* anatase titanium(IV) oxide (I41/amd), scandium on the titanium site: DD-RSH-CAM (remark: less sure for a partly filled d or f shell; this method missed its lab check) (2+/3+) level relative to the valence band maximum 1.11 eV, (2+/3+) level's depth below the conduction band minimum 3.55 eV, (0/2+) level relative to the valence band maximum 1.48 eV, (0/2+) level's depth below the conduction band minimum 3.18 eV, (-/0) level relative to the valence band maximum 1.55 eV, (-/0) level's depth below the conduction band minimum 3.11 eV
* wurtzite gallium mononitride, vacancy–magnesium defect pair (V_N–Mg_Ga), most stable geometry for each charge state: DFT (r2SCAN) (remark: its two charges lie on unlike sites or axes; not checked against measurements) (0/2+) level relative to the valence band maximum 0.23 eV, shift per unit pressure of the (+2/0) defect level measured from the valence band edge, ET − EV -37 meV/GPa, pressure coefficient of the energy separation from the (+2/0) level up to the CBM 73 meV/GPa
* polar orthorhombic zirconium(IV) oxide, carbon on the zirconium site: G0W0 from r²SCAN + r²SCAN relaxation energies (remark: the host's gap may be too narrow; the carriers probably lie mostly on the host's atoms; not converged with the cell's size; not checked against measurements) (2-/0) level relative to the valence band maximum 4.21 eV
* excess Cu atom in non-crystalline HfO2, ground-state site in each structural model, averaged over models: r²SCAN+rVV10 on r²SCAN geometries (remark: not checked against measurements; a learned potential made the glass; charge or spin leaves the guest in some cells) (-/+) level relative to the valence band maximum 3.40 eV
* Al7BN8 (Cm), indium on the boron site, ordered alloy: G0W0 from r²SCAN + r²SCAN relaxation energies (remark: a charge may not be stable; the carriers may be the host's own; the host's gap may be too narrow; not converged with the cell's size; not checked against measurements) (2-/0) level relative to the valence band maximum 5.18 eV
* wurtzite beryllium monoxide, hafnium on the beryllium site: hybrid DFT (HSE06) (remark: spin-orbit coupling matters here, and is left out; less sure for a partly filled d or f shell; the host's gap may be too narrow) (+/2+) level relative to the valence band maximum 5.60 eV, (+/2+) level's depth below the conduction band minimum 3.96 eV, (0/+) level relative to the valence band maximum 6.76 eV, (0/+) level's depth below the conduction band minimum 2.81 eV, (-/0) level relative to the valence band maximum 7.81 eV, (-/0) level's depth below the conduction band minimum 1.75 eV
* beta-gallium sesquioxide (C2/m), magnesium on the gallium site, 4i Wyckoff site, 6 O neighbours, mean distance 2.00 Å: DD-RSH-CAM (remark: a lower state may be missing; the carriers may be the host's own; a charge may not be stable; the host's gap may be too wide; this method missed its lab check) (0/+) level relative to the valence band maximum 1.40 eV, (0/+) level's depth below the conduction band minimum 4.35 eV
* monoclinic HfO2 (P21/c), Re on Hf's site, net spin 1 μB at charge -2 and 0 μB at charge -3, in a metastable form at charge -2: DFT (r2SCAN) (remark: one charge is never the lowest (negative U); this method missed its lab check) (3-/2-) level relative to the valence band maximum 4.01 eV, (3-/2-) level's depth below the conduction band minimum 0.57 eV
* c-boron monophosphide, nitrogen interstitial defect: r²SCAN with HSE06 band edges (remark: a lower state may be missing) (-/+) level relative to the valence band maximum 1.18 eV, (-/+) level's depth below the conduction band minimum 0.78 eV
* Si on Se's site in free-standing monolayer InSe: rev-vdW-DF2 (remark: such values missed their lab check) (-/0) level relative to the valence band maximum 1.45 eV, (-/0) level's depth below the conduction band minimum 0.02 eV, vacuum-aligned ε(0/-1) -4.71 eV, (2-/-) level relative to the valence band maximum 2.08 eV, (2-/-) level's depth below the conduction band minimum -0.62 eV, vacuum-aligned ε(-1/-2) -4.08 eV
* orthorhombic strontium bismuth tantalum oxide (Cmc21), potassium on the bismuth site: DD-RSH-CAM (remark: the carriers may be the host's own; a charge may not be stable) (3+/4+) level relative to the valence band maximum 0.31 eV, (3+/4+) level's depth below the conduction band minimum 4.16 eV, (2+/3+) level relative to the valence band maximum 0.95 eV, (2+/3+) level's depth below the conduction band minimum 3.53 eV
* cubic boron nitride, ruthenium interstitial defect: DD-RSH-CAM (remark: a lower state may be missing; less sure for a partly filled d or f shell; a charge may not be stable; this method missed its lab check) (+/2+) level relative to the valence band maximum 4.15 eV, (+/2+) level's depth below the conduction band minimum 2.39 eV
* Zr substituting for Mo in free-standing monolayer 2H-MoSe2: dielectric-dependent range-separated hybrid r²SCAN (remark: such values missed their lab check) (2-/-) level relative to the valence band maximum 1.80 eV, (2-/-) level's depth below the conduction band minimum 0.63 eV, vacuum-aligned ε(-1/-2) -4.18 eV
* N_O in a-InGaZnO4 (cooling rate 270 K/ps), where the host O had one 1.93 Å bond to Zn and two bonds to In of 2.06 and 2.13 Å: DFT (r2SCAN) (remark: a learned potential made the glass; not checked against measurements, and a related check on crystals missed; one site in one model; includes a lasting rearrangement of the glass) (-/+) level relative to the valence band maximum 1.08 eV
* β-Si3N4 (P63/m), Mg on Si's site, in its lowest form at each charge: hybrid DFT (HSE06) (remark: not checked against measurements) (2-/-) level relative to the valence band maximum 1.40 eV, shift per unit pressure of the (-1/-2) defect level measured from the valence band edge, ET − EV 1 meV/GPa, pressure coefficient of the energy separation from the (-1/-2) level up to the CBM 13 meV/GPa
* a-SiOₓ with x = 1.75 and one extra Al atom, ground-state site in each structural model, averaged over models: DD-PBE0 on r²SCAN geometries (remark: not checked against measurements; the glass is a bond-switching model) (+/3+) level relative to the valence band maximum 2.00 eV, (0/+) level relative to the valence band maximum 4.82 eV
* Hf-site Co in free-standing 1T-HfS2 single layer: r²SCAN+rVV10+SOC (remark: such values missed their lab check) (-/0) level relative to the valence band maximum 0.30 eV, (-/0) level's depth below the conduction band minimum 1.26 eV, vacuum-aligned ε(0/-1) -6.34 eV, (2-/-) level relative to the valence band maximum 1.54 eV, (2-/-) level's depth below the conduction band minimum 0.02 eV, vacuum-aligned ε(-1/-2) -5.10 eV
* hexagonal lanthanum sesquioxide (P-3m1), ruthenium on the lanthanum site: hybrid DFT (HSE06) (remark: less sure for a partly filled d or f shell; r2SCAN misplaces the host's 4f levels; the host's gap may be too narrow) (2-/-) level relative to the valence band maximum 3.80 eV, (2-/-) level's depth below the conduction band minimum 1.47 eV, (3-/2-) level relative to the valence band maximum 4.24 eV, (3-/2-) level's depth below the conduction band minimum 1.04 eV
* excess Ni atom in non-crystalline CaMgSi2O6, ground-state site in each structural model, averaged over models: DD-PBE0 on r²SCAN geometries (remark: not checked against measurements; a learned potential made the glass; an electronic state is unsure) (2+/3+) level relative to the valence band maximum 0.26 eV
* CuAu-I ordered InGaAs2 (P-4m2), Nb on Ga's site, net spin 1 μB at charge +1 and 2 μB at charge 0: hybrid DFT (HSE06) (0/+) level relative to the valence band maximum 0.39 eV, (0/+) level's depth below the conduction band minimum 0.24 eV
* HfZrO4 (P21), Bi on Zr's site, an ordered alloy: r²SCAN with HSE06 band edges (remark: spin-orbit coupling matters here, and is left out; the host's gap may be too narrow; this method missed its lab check) (-/+) level relative to the valence band maximum 1.92 eV, (-/+) level's depth below the conduction band minimum 3.79 eV
* free-standing GaS monolayer with an Ti adatom: dielectric-dependent range-separated hybrid r²SCAN (remark: the same atoms are lower as another defect; such values missed their lab check) (-/0) level relative to the valence band maximum 3.41 eV, (-/0) level's depth below the conduction band minimum 0.88 eV, vacuum-aligned ε(0/-1) -3.93 eV
* zinc-blende SiGe, rhodium on the silicon site, ordered alloy, total magnetic moment 0 μB for q = +1 and 1 μB for q = 0: hybrid DFT (HSE06) (remark: the same atoms are lower as another defect) (0/+) level relative to the valence band maximum 0.48 eV, (0/+) level's depth below the conduction band minimum 0.61 eV
* interstitial N inside the layer of free-standing monolayer WSi2N4: hybrid DFT (HSE06) (remark: the same atoms are lower as another defect; such values missed their lab check) (-/0) level relative to the valence band maximum 1.00 eV, (-/0) level's depth below the conduction band minimum 1.63 eV, vacuum-aligned ε(0/-1) -4.48 eV
* 4H-carborundum, fluorine–boron defect pair (F_C–B_Si), most stable geometry for each charge state: hybrid DFT (HSE06) (remark: its two charges lie on unlike sites or axes; not checked against measurements) (0/2+) level relative to the valence band maximum 1.76 eV, shift per unit pressure of the (+2/0) defect level measured from the valence band edge, ET − EV 3 meV/GPa, pressure coefficient of the energy separation from the (+2/0) level up to the CBM -1 meV/GPa
* magnesium aluminium oxide spinel (Fd-3m), barium on the magnesium site: DD-RSH-CAM (remark: the carriers may be the host's own; a charge may not be stable; the host's gap may be too wide) (0/2+) level relative to the valence band maximum 2.22 eV, (0/2+) level's depth below the conduction band minimum 7.02 eV
* alpha-quartz silicon(IV) oxide (P3221), silicon–oxygen divacancy (V_Si–V_O), spin-polarized, total moment 1 μB at charge state -1 and 0 μB at charge state -2: hybrid DFT (HSE06) (remark: it has rearranged away from the named sites) (2-/-) level relative to the valence band maximum 4.01 eV, (2-/-) level's depth below the conduction band minimum 3.81 eV
* molybdenite (moly disulfide) (P63/mmc), cerium on the molybdenum site: DD-RSH-CAM (remark: not converged with the cell's size; less sure for a partly filled d or f shell; a lower state may be missing; not checked against measurements) (-/0) level relative to the valence band maximum 0.23 eV, (-/0) level's depth below the conduction band minimum 1.23 eV
* N on Se's site in free-standing monolayer SnSe (puckered): dielectric-dependent range-separated hybrid r²SCAN (remark: one charge is never the lowest in HSE06 (negative U); such values missed their lab check) (0/+) level relative to the valence band maximum 0.59 eV, (0/+) level's depth below the conduction band minimum 1.60 eV, vacuum-aligned ε(+1/0) -4.49 eV, (-/0) level relative to the valence band maximum 0.61 eV, (-/0) level's depth below the conduction band minimum 1.58 eV, vacuum-aligned ε(0/-1) -4.47 eV
* S replacing one Sn atom in isolated 1L puckered SnS: rev-vdW-DF2 (remark: the same atoms are lower as another defect; such values missed their lab check) (0/2+) level relative to the valence band maximum -0.15 eV, (0/2+) level's depth below the conduction band minimum 1.66 eV, vacuum-aligned ε(+2/0) -4.95 eV
* diamond-cubic germanium (Fd-3m), bismuth-vacancy complex (V_Ge–Bi_Ge), spin-polarized, total moment 1 μB at charge state 0 and 2 μB at charge state -1: hybrid DFT (HSE06) (remark: the spin is unsure; depends on the cell's size) (-/0) level relative to the valence band maximum 0.18 eV, (-/0) level's depth below the conduction band minimum 0.62 eV
* zinc-blende InAs (F-43m), interstitial P: HSE06 + a hydrogenic model with r²SCAN's band mass (remark: a lower state may be missing; spin-orbit coupling matters here, and is left out; this method missed its lab check) (0/+) level relative to the valence band maximum 0.43 eV, (0/+) level's depth below the conduction band minimum 0.00 eV